Calculated properties

Rh(100) surface step *Rh(acac)2 + *H → *Rh(acac) + *Hacac, Hacac: acetylacetone (enol), acac: acetylacetonate by rev-vdW-DF2 (remark: this method missed its lab check; the saddle is only one stage's, and another may be higher; DFT didn't follow the whole path) → E_TS − E_IS, with the reactants adsorbed separately as the initial state 1.07 eV
chlorine incorporated in place of oxygen in a low-density amorphous InGaZnO4 network (mass density 4.75 g/cm³), at an O site originally bonded to Ga at 1.80 Å, Zn at 1.91 Å, Zn at 2.10 Å by DFT-r2SCAN (remark: a learned potential made the glass; not checked against measurements; one site in one model) → Fermi level, counted upwards from the conduction band minimum, at which the ion takes two electrons and parts into a neutral O vacancy and a distant ion (charge +1) 0.43 eV